First-principles data

cubic ordered Mg₀.₂₅Zn₀.₇₅Te (P4̄3m) by r²SCAN+rVV10 => density 5.16 g/cm³, formation energy with respect to competing phases 17 meV atom⁻¹, cohesive energy per atom 2.75 eV atom⁻¹
orthorhombic lithium calcium iridium boride LiCaIr₄B₄ (F222) by r2SCAN meta-GGA => density 10.02 g/cm³, formation energy with respect to competing phases 1 meV atom⁻¹, cohesive energy per atom 6.30 eV atom⁻¹, density of states at the Fermi energy 0.16 per eV per atom
cubic potassium lithium copper hydride K₂LiCuH₆ (Fm3̄m) by r2SCAN meta-GGA => density 2.24 g/cm³, cohesive energy per atom 2.20 eV atom⁻¹, density of states at the Fermi energy 0.25 per eV per atom
double perovskite barium manganese tungstate (Fm3̄m) by PBE+U => density 7.08 g/cm³
BeGa2O4 (Fd-3m) by r2SCAN meta-GGA => density 5.62 g/cm³, formation energy with respect to competing phases 99 meV atom⁻¹, cohesive energy per atom 5.22 eV atom⁻¹
szomolnokite (FeSO₄·H₂O) (C2/c) by r²SCAN+U => density 3.07 g/cm³, formation energy with respect to competing phases -21 meV atom⁻¹; vs experiment: density 3.08 g/cm³ (szomolnokite)
LuBiSe3 (R3m) by vdW-DF3-opt2 => density 7.48 g/cm³, formation energy with respect to competing phases 33 meV atom⁻¹
cubic scandium magnesium nitride Sc₃MgN (Pm3̄m) by DFT (PBE) => density 3.11 g/cm³, formation energy with respect to competing phases -15 meV atom⁻¹, cohesive energy per atom 4.63 eV atom⁻¹, density of states at the Fermi energy 1.10 per eV per atom